cubic RaSrCaFeO6 (space group F-43m, No. 216) by SCAN (remark: doubtful: it includes the strain energy of another functional's geometry) → formation enthalpy -2.41 eV per atom
rhombohedral ordered Cd0.8Zn0.2S0.8Se0.2 (space group R3m, No. 160) by DFT-PBEsol → formation enthalpy -0.63 eV per atom
orthorhombic CuTe5 (space group Cmmm, No. 65) by PET-OMat-S (machine-learned potential) → formation enthalpy 0.04 eV per atom
orthorhombic VRuIrSi3 (space group Pmm2, No. 25) by RPA@r²SCAN → formation enthalpy -0.34 eV per atom
orthorhombic BaMg2Pd (space group Cmcm, No. 63) by DFT-PBEsol → formation enthalpy -0.42 eV per atom
trigonal Al3B3N4P2 (space group P3m1, No. 156) by DFT (LDA) (remark: doubtful: it includes the strain energy of another functional's geometry) → formation enthalpy -0.76 eV per atom
rhombohedral Bi2SbGaS6 (space group R3m, No. 160) by DFT (LDA) (remark: doubtful: it includes the strain energy of another functional's geometry) → formation enthalpy -0.40 eV per atom
tetragonal LiNbIrAl (space group P-42m, No. 111) by DFT-PBEsol → formation enthalpy -0.52 eV per atom